First-principles data

O-site N (NO) (site 4 of 4) in Mg4Zn3O7 (C2/m, #12) (1 in 21) was studied in PBE, where its length of lattice vector a equals 9.629 angstrom, its unit-cell parameter b equals 4.265 angstrom, its length of lattice vector c equals 6.797 angstrom, its avg. dopant–NN distance (6 neighbors) equals 2.120 angstrom and its atomic volume change ΔΩ/Ω0 equals 0.206 %.

Nb-site Zr (ZrNb) in NbWS3Se (P3m1, #156) (1 in 4) was studied in PBE+D3(BJ), where its length of lattice vector a equals 3.273 angstrom, its length of lattice vector c equals 12.25 angstrom, its avg. dopant–NN distance (6 neighbors) equals 2.574 angstrom and its atomic volume change ΔΩ/Ω0 equals 1.798 %.

Within PBE, ordered Sn0.5Si0.5O2 (I41/amd, #141) (remark: doubtful) is found to have a length of lattice vector a of 6.569 angstrom.

Within PBEsol, Zn2GaAl3O8 (R-3m) is found to have a length of lattice vector a of 5.751 angstrom and a length of lattice vector c of 14.24 angstrom.